Relaxed structures from a DFT study of CF4 adsorbed on bare Ti(0001)

They can include metastable forms and reference structures, such as a clean host or a free molecule. Learned potentials proposed many of the starting structures, and made any amorphous part.

A slab (CF4Ti64, net moment 0.6 μB), relaxed in r2SCAN+rVV10 with the first 32 atoms held:
69
Lattice="11.7103 0 0 -5.8552 10.1414 0 0 0 24" pbc="T T F"
Ti 0 1.69 5
Ti 2.928 1.69 5
Ti 5.855 1.69 5
Ti 8.783 1.69 5
Ti -1.464 4.226 5
Ti 1.464 4.226 5
Ti 4.391 4.226 5
Ti 7.319 4.226 5
Ti -2.928 6.761 5
Ti 0 6.761 5
Ti 2.928 6.761 5
Ti 5.855 6.761 5
Ti -4.391 9.296 5
Ti -1.464 9.296 5
Ti 1.464 9.296 5
Ti 4.391 9.296 5
Ti 1.464 0.845 7.313
Ti 4.391 0.845 7.313
Ti 7.319 0.845 7.313
Ti 10.246 0.845 7.313
Ti 0 3.381 7.313
Ti 2.928 3.381 7.313
Ti 5.855 3.381 7.313
Ti 8.783 3.381 7.313
Ti -1.464 5.916 7.313
Ti 1.464 5.916 7.313
Ti 4.391 5.916 7.313
Ti 7.319 5.916 7.313
Ti -2.928 8.451 7.313
Ti 0 8.451 7.313
Ti 2.928 8.451 7.313
Ti 5.855 8.451 7.313
Ti 0.003 1.688 9.773
Ti 2.929 1.688 9.773
Ti 5.858 1.69 9.774
Ti 8.786 1.688 9.773
Ti -1.46 4.224 9.773
Ti 1.466 4.224 9.773
Ti 4.395 4.224 9.774
Ti 7.321 4.224 9.774
Ti -2.926 6.759 9.774
Ti 0.003 6.76 9.775
Ti 2.931 6.759 9.774
Ti 5.858 6.759 9.774
Ti -4.388 9.296 9.773
Ti -1.46 9.294 9.775
Ti 1.466 9.294 9.774
Ti 4.393 9.296 9.773
Ti 1.463 0.846 11.974
Ti 4.391 0.845 11.974
Ti 7.319 0.845 11.974
Ti 10.247 0.845 11.973
Ti 0 3.38 11.972
Ti 2.928 3.381 11.972
Ti 5.855 3.381 11.976
Ti 8.783 3.381 11.972
Ti -1.464 5.916 11.974
Ti 1.464 5.916 11.975
Ti 4.392 5.916 11.976
Ti 7.319 5.916 11.976
Ti -2.928 8.452 11.974
Ti 0 8.451 11.977
Ti 2.928 8.451 11.975
Ti 5.855 8.451 11.971
F 10.578 1.091 15.524
F -0.016 2.945 15.543
F 1.032 1.05 15.55
C -0.044 1.694 15.981
F -0.061 1.69 17.302

A slab (CF4Ti64, net moment 0.6 μB), relaxed in r2SCAN+rVV10 with the first 32 atoms held:
69
Lattice="11.7103 0 0 -5.8552 10.1414 0 0 0 24" pbc="T T F"
Ti 0 1.69 5
Ti 2.928 1.69 5
Ti 5.855 1.69 5
Ti 8.783 1.69 5
Ti -1.464 4.226 5
Ti 1.464 4.226 5
Ti 4.391 4.226 5
Ti 7.319 4.226 5
Ti -2.928 6.761 5
Ti 0 6.761 5
Ti 2.928 6.761 5
Ti 5.855 6.761 5
Ti -4.391 9.296 5
Ti -1.464 9.296 5
Ti 1.464 9.296 5
Ti 4.391 9.296 5
Ti 1.464 0.845 7.313
Ti 4.391 0.845 7.313
Ti 7.319 0.845 7.313
Ti 10.246 0.845 7.313
Ti 0 3.381 7.313
Ti 2.928 3.381 7.313
Ti 5.855 3.381 7.313
Ti 8.783 3.381 7.313
Ti -1.464 5.916 7.313
Ti 1.464 5.916 7.313
Ti 4.391 5.916 7.313
Ti 7.319 5.916 7.313
Ti -2.928 8.451 7.313
Ti 0 8.451 7.313
Ti 2.928 8.451 7.313
Ti 5.855 8.451 7.313
Ti 0.003 1.69 9.774
Ti 2.932 1.688 9.774
Ti 5.857 1.688 9.774
Ti 8.785 1.689 9.774
Ti -1.461 4.224 9.775
Ti 1.466 4.223 9.774
Ti 4.395 4.225 9.774
Ti 7.323 4.223 9.774
Ti -2.923 6.759 9.774
Ti 0.002 6.759 9.774
Ti 2.932 6.759 9.773
Ti 5.857 6.76 9.773
Ti -4.389 9.294 9.774
Ti -1.461 9.296 9.774
Ti 1.468 9.294 9.774
Ti 4.395 9.294 9.773
Ti 1.464 0.845 11.974
Ti 4.392 0.845 11.977
Ti 7.319 0.845 11.974
Ti 10.247 0.844 11.972
Ti 0 3.381 11.976
Ti 2.928 3.38 11.974
Ti 5.856 3.38 11.974
Ti 8.783 3.381 11.976
Ti -1.464 5.915 11.976
Ti 1.465 5.916 11.972
Ti 4.392 5.916 11.973
Ti 7.319 5.916 11.971
Ti -2.927 8.451 11.974
Ti 0 8.451 11.974
Ti 2.928 8.451 11.973
Ti 5.855 8.451 11.973
F 4.427 6.34 15.522
F 5.509 8.214 15.518
F 3.345 8.214 15.562
C 4.436 7.585 15.976
F 4.463 7.572 17.297

A slab (CF4Ti64, net moment 0.6 μB), relaxed in r2SCAN+rVV10 with the first 32 atoms held:
69
Lattice="11.7103 0 0 -5.8552 10.1414 0 0 0 24" pbc="T T F"
Ti 0 1.69 5
Ti 2.928 1.69 5
Ti 5.855 1.69 5
Ti 8.783 1.69 5
Ti -1.464 4.226 5
Ti 1.464 4.226 5
Ti 4.391 4.226 5
Ti 7.319 4.226 5
Ti -2.928 6.761 5
Ti 0 6.761 5
Ti 2.928 6.761 5
Ti 5.855 6.761 5
Ti -4.391 9.296 5
Ti -1.464 9.296 5
Ti 1.464 9.296 5
Ti 4.391 9.296 5
Ti 1.464 0.845 7.313
Ti 4.391 0.845 7.313
Ti 7.319 0.845 7.313
Ti 10.246 0.845 7.313
Ti 0 3.381 7.313
Ti 2.928 3.381 7.313
Ti 5.855 3.381 7.313
Ti 8.783 3.381 7.313
Ti -1.464 5.916 7.313
Ti 1.464 5.916 7.313
Ti 4.391 5.916 7.313
Ti 7.319 5.916 7.313
Ti -2.928 8.451 7.313
Ti 0 8.451 7.313
Ti 2.928 8.451 7.313
Ti 5.855 8.451 7.313
Ti 0.005 1.689 9.773
Ti 2.929 1.689 9.773
Ti 5.859 1.689 9.774
Ti 8.785 1.689 9.774
Ti -1.462 4.223 9.774
Ti 1.467 4.226 9.775
Ti 4.396 4.224 9.774
Ti 7.322 4.223 9.774
Ti -2.924 6.761 9.773
Ti 0.004 6.759 9.775
Ti 2.929 6.759 9.775
Ti 5.858 6.761 9.773
Ti -4.388 9.295 9.773
Ti -1.461 9.294 9.773
Ti 1.467 9.296 9.774
Ti 4.395 9.294 9.773
Ti 1.464 0.845 11.973
Ti 4.392 0.846 11.971
Ti 7.319 0.846 11.976
Ti 10.247 0.846 11.971
Ti 0 3.381 11.974
Ti 2.928 3.381 11.974
Ti 5.856 3.381 11.976
Ti 8.783 3.381 11.976
Ti -1.464 5.916 11.974
Ti 1.464 5.916 11.977
Ti 4.392 5.916 11.974
Ti 7.319 5.916 11.972
Ti -2.928 8.452 11.973
Ti 0 8.452 11.974
Ti 2.928 8.452 11.974
Ti 5.856 8.452 11.973
F 1.475 0.432 15.52
F -3.308 8.694 15.538
F 6.238 8.705 15.543
C -4.386 9.329 15.975
F -4.382 9.343 17.297

A slab (CF4Ti64, net moment 0.6 μB), relaxed in r2SCAN+rVV10 with the first 32 atoms held:
69
Lattice="11.7103 0 0 -5.8552 10.1414 0 0 0 24" pbc="T T F"
Ti 0 1.69 5
Ti 2.928 1.69 5
Ti 5.855 1.69 5
Ti 8.783 1.69 5
Ti -1.464 4.226 5
Ti 1.464 4.226 5
Ti 4.391 4.226 5
Ti 7.319 4.226 5
Ti -2.928 6.761 5
Ti 0 6.761 5
Ti 2.928 6.761 5
Ti 5.855 6.761 5
Ti -4.391 9.296 5
Ti -1.464 9.296 5
Ti 1.464 9.296 5
Ti 4.391 9.296 5
Ti 1.464 0.845 7.313
Ti 4.391 0.845 7.313
Ti 7.319 0.845 7.313
Ti 10.246 0.845 7.313
Ti 0 3.381 7.313
Ti 2.928 3.381 7.313
Ti 5.855 3.381 7.313
Ti 8.783 3.381 7.313
Ti -1.464 5.916 7.313
Ti 1.464 5.916 7.313
Ti 4.391 5.916 7.313
Ti 7.319 5.916 7.313
Ti -2.928 8.451 7.313
Ti 0 8.451 7.313
Ti 2.928 8.451 7.313
Ti 5.855 8.451 7.313
Ti 0.002 1.688 9.773
Ti 2.931 1.689 9.774
Ti 5.857 1.689 9.774
Ti 8.787 1.688 9.773
Ti -1.461 4.225 9.775
Ti 1.468 4.223 9.774
Ti 4.394 4.223 9.774
Ti 7.321 4.223 9.774
Ti -2.924 6.758 9.775
Ti 0.002 6.758 9.775
Ti 2.93 6.76 9.773
Ti 5.859 6.76 9.773
Ti -4.389 9.293 9.773
Ti -1.461 9.296 9.774
Ti 1.468 9.293 9.773
Ti 4.394 9.294 9.773
Ti 1.464 0.845 11.972
Ti 4.391 0.845 11.976
Ti 7.319 0.845 11.971
Ti 10.247 0.844 11.973
Ti 0 3.38 11.974
Ti 2.928 3.38 11.976
Ti 5.855 3.38 11.976
Ti 8.783 3.38 11.974
Ti -1.464 5.916 11.977
Ti 1.464 5.915 11.974
Ti 4.392 5.915 11.971
Ti 7.319 5.916 11.974
Ti -2.928 8.451 11.974
Ti 0 8.451 11.974
Ti 2.928 8.451 11.973
Ti 5.855 8.451 11.973
F 10.214 0.392 15.535
F 3.276 8.659 15.517
F 5.441 8.659 15.545
C 4.353 9.283 15.974
F 4.336 9.28 17.296

A slab (CF4Ti64, net moment 14.5 μB), relaxed in rev-vdW-DF2 with the first 32 atoms held:
69
Lattice="11.6682 0 0 -5.8341 10.1049 0 0 0 23.9136" pbc="T T F"
Ti 0 1.684 4.982
Ti 2.917 1.684 4.982
Ti 5.834 1.684 4.982
Ti 8.751 1.684 4.982
Ti -1.459 4.211 4.982
Ti 1.459 4.211 4.982
Ti 4.375 4.211 4.982
Ti 7.293 4.211 4.982
Ti -2.917 6.737 4.982
Ti 0 6.737 4.982
Ti 2.917 6.737 4.982
Ti 5.834 6.737 4.982
Ti -4.375 9.262 4.982
Ti -1.459 9.262 4.982
Ti 1.459 9.262 4.982
Ti 4.375 9.262 4.982
Ti 1.459 0.842 7.287
Ti 4.375 0.842 7.287
Ti 7.293 0.842 7.287
Ti 10.209 0.842 7.287
Ti 0 3.369 7.287
Ti 2.918 3.369 7.287
Ti 5.834 3.369 7.287
Ti 8.751 3.369 7.287
Ti -1.459 5.895 7.287
Ti 1.459 5.895 7.287
Ti 4.375 5.895 7.287
Ti 7.293 5.895 7.287
Ti -2.917 8.421 7.287
Ti 0 8.421 7.287
Ti 2.918 8.421 7.287
Ti 5.834 8.421 7.287
Ti -0.011 1.691 9.679
Ti 2.906 1.69 9.68
Ti 5.822 1.69 9.68
Ti 8.739 1.691 9.68
Ti -1.47 4.217 9.681
Ti 1.447 4.216 9.68
Ti 4.364 4.217 9.68
Ti 7.281 4.216 9.68
Ti -2.928 6.744 9.68
Ti -0.012 6.744 9.68
Ti 2.906 6.743 9.678
Ti 5.822 6.744 9.678
Ti -4.387 9.27 9.68
Ti -1.47 9.271 9.68
Ti 1.447 9.27 9.68
Ti 4.364 9.27 9.678
Ti 1.46 0.842 11.837
Ti 4.377 0.842 11.838
Ti 7.293 0.843 11.837
Ti 10.211 0.842 11.835
Ti 0.002 3.368 11.838
Ti 2.918 3.367 11.838
Ti 5.835 3.367 11.838
Ti 8.752 3.368 11.838
Ti -1.457 5.894 11.839
Ti 1.459 5.894 11.836
Ti 4.377 5.894 11.835
Ti 7.294 5.894 11.835
Ti -2.915 8.42 11.838
Ti 0 8.421 11.837
Ti 2.918 8.42 11.835
Ti 5.835 8.42 11.835
F 4.322 6.351 15.688
F 3.23 8.24 15.656
F 5.413 8.241 15.686
C 4.316 7.614 16.122
F 4.297 7.626 17.456

A slab (CF4Ti64, net moment 4.5 μB), relaxed in vdW-DF2 with the first 32 atoms held:
69
Lattice="11.8977 0 0 -5.9488 10.3037 0 0 0 24.384" pbc="T T F"
Ti 0 1.717 5.08
Ti 2.975 1.717 5.08
Ti 5.949 1.717 5.08
Ti 8.924 1.717 5.08
Ti -1.487 4.294 5.08
Ti 1.487 4.294 5.08
Ti 4.461 4.294 5.08
Ti 7.436 4.294 5.08
Ti -2.975 6.869 5.08
Ti 0 6.869 5.08
Ti 2.975 6.869 5.08
Ti 5.949 6.869 5.08
Ti -4.461 9.445 5.08
Ti -1.487 9.445 5.08
Ti 1.487 9.445 5.08
Ti 4.461 9.445 5.08
Ti 1.487 0.859 7.43
Ti 4.461 0.859 7.43
Ti 7.436 0.859 7.43
Ti 10.41 0.859 7.43
Ti 0 3.435 7.43
Ti 2.975 3.435 7.43
Ti 5.949 3.435 7.43
Ti 8.924 3.435 7.43
Ti -1.487 6.011 7.43
Ti 1.487 6.011 7.43
Ti 4.461 6.011 7.43
Ti 7.436 6.011 7.43
Ti -2.975 8.586 7.43
Ti 0 8.586 7.43
Ti 2.975 8.586 7.43
Ti 5.949 8.586 7.43
Ti -0.009 1.722 9.868
Ti 2.965 1.723 9.868
Ti 5.939 1.722 9.868
Ti 8.913 1.723 9.868
Ti -1.497 4.299 9.869
Ti 1.478 4.298 9.868
Ti 4.452 4.298 9.869
Ti 7.426 4.298 9.868
Ti -2.983 6.875 9.868
Ti -0.01 6.875 9.868
Ti 2.965 6.875 9.867
Ti 5.939 6.874 9.866
Ti -4.47 9.451 9.868
Ti -1.497 9.451 9.868
Ti 1.477 9.451 9.868
Ti 4.452 9.451 9.867
Ti 1.49 0.858 12.067
Ti 4.464 0.857 12.067
Ti 7.438 0.858 12.067
Ti 10.412 0.857 12.065
Ti 0.003 3.433 12.067
Ti 2.976 3.433 12.068
Ti 5.952 3.432 12.067
Ti 8.925 3.433 12.068
Ti -1.485 6.01 12.068
Ti 1.489 6.009 12.066
Ti 4.464 6.01 12.063
Ti 7.439 6.009 12.065
Ti -2.971 8.585 12.067
Ti 0.001 8.585 12.067
Ti 2.977 8.585 12.064
Ti 5.951 8.585 12.063
F 4.578 6.404 15.936
F 5.681 8.316 15.928
F 3.475 8.315 15.991
C 4.591 7.673 16.402
F 4.63 7.657 17.751
